As measured, CrO(OH) (bracewellite, Pnma) has a density of 4.47 g/cm³ (single crystal).
Q: What does PBE+U give for chromium oxide hydroxide in P213?
A: The mass density is 4.57 g/cm3.

Q: What does DFT-PBE give for TlSi2Te in P-3m1?
A: The net magnetic moment μ is 0.00 μ_B/atom.